First-principles data

According to r2SCAN, a Ga atom (bonded to 4 O; 3.78 Å from the defect) at interstitial H (charge +1; as a hydroxyl; nearest metals In at 2.5 Å, In at 2.6 Å, In at 2.7 Å, Zn at 2.9 Å and Ga at 3.2 Å) in amorphous InGaZnO4 of low density (4.75 g/cm³) (remark: not checked against measurements; a learned potential made the glass; without the cell's charged background, about 0.2 eV higher per unit of positive charge; with the core hole its sign may differ) has an initial-state Ga 1s binding-energy shift (relative to its element's mean in the defect-free film) of -0.17 eV and an initial-state Ga 1s binding-energy shift (relative to the same atom without the defect) of 0.05 eV.